Computed values

compound  space group  theory  result
GaCoLa2Sb  P4/mmm, #123  r2SCAN+rVV10  ε_2^inter(3 eV) 16; ε_2^inter(5 eV) 7.9
CaHfPt2  P4/mmm  r²SCAN  B_0 107 GPa